DFT results

Calculations on a free-standing (011) slab of polar orthorhombic (Pca21) Hf0.5Zr0.5O2 with 8 cation layers (polar axis c, Hf and Zr in alternate planes, with 1 × (O replaced by N on the positive face and H⁺ added on the negative face) per 37 Å² cell) with HSE06 on r2SCAN+rVV10 geometries (remark: this method missed its lab check; sensitive to the arrangement of H; the k-mesh can miss a band edge) yield an ionisation energy (from the bulk band edge, polarization's positive face) of 7.10 eV and an ionisation energy (from the bulk band edge, polarization's negative face) of 6.77 eV.
Calculations on a free-standing (112) slab of tetragonal (P42/nmc) HfO2 with 12 cation layers (orientation given in the axes of a 3.6 × 3.6 × 5.2 Å cell, both faces clean, constrained to its original symmetry) with r2SCAN+rVV10 (remark: the same calculation in HSE06 missed its lab check; keeps its phase only while its symmetry is held; the k-mesh can miss a band edge) yield an ionisation energy (from the bulk band edge, mean of both faces) of 6.14 eV.
With r2SCAN+rVV10, we obtain for a free-standing (111) film of 5 cation layers cut from monoclinic (P21/c) ZrO2 (in-plane lattice relaxed, with areas as cut, bare) (remark: the same calculation in HSE06 missed its lab check; the k-mesh can miss a band edge) an ionisation energy (from the bulk band edge, mean of both faces) of 7.19 eV.
With one-shot HSE06 on r2SCAN+rVV10 orbitals and geometries, we obtain for a freestanding (110)-oriented cubic fluorite CeO2 (Fm-3m) film 3 cation layers thick (nothing adsorbed on either face) (remark: this method missed its lab check; the k-mesh can miss a band edge) an ionisation energy (from the bulk band edge, mean of both faces) of 5.83 eV.